ωB97M-V//r²SCAN+rVV10 predicts that the etch step (*O)2SiF2 + HF(g) + HF(g) → (*O)SiF3 + *OH + HF(g) (HF breaking the Si-O back bond, with a second HF as the proton's relay) on OH-terminated a-SiO2, 4.1 OH/nm² (initial bond lengths at one Si site: Si–F 1.58 and 1.58 Å, Si–O 1.59 and 1.61 Å, cell area 1.45 nm²) (remark: not checked against measurements; one patch of a glass that a learned potential made; one site of one small amorphous model; the reference surface relaxed to a lower form; the surface is metastable, as it has a lower form) has a pre-reaction coadsorption energy of both molecules, negative when bound of -1.00 eV, a reaction energy ΔE = E(separated products) − E(separated reactants) of -0.27 eV, a most favorable ΔE_r among the sites examined, with reactants and products both at infinite separation of -0.49 eV and a ΔE from separated reactants to adsorbed products, prior to desorption of -0.93 eV.